| crystal | system | functional | remark | initial-state O 1s core-level binding energy shift relative to the O average in the defect-free film [eV] | initial-state ΔBE(O 1s) vs. the same atom without the defect [eV] |
|---|---|---|---|---|---|
| low-density amorphous InGaZnO4 (5.53 g/cm³) | O atom (bonded to 2 Ga and 1 Zn; 2.57 Å from the defect) at interstitial H (charge -1; as H on metal; nearest metals Zn at 1.6 Å, Ga at 2.0 Å, Zn at 3.0 Å, Zn at 3.1 Å and In at 3.2 Å) | r2SCAN | not checked against measurements; a learned potential made the glass; usually not the lowest form at this charge; without the cell's charged background, about 0.2 eV higher per unit of positive charge; with the core hole its sign may differ | -0.10 | -0.26 |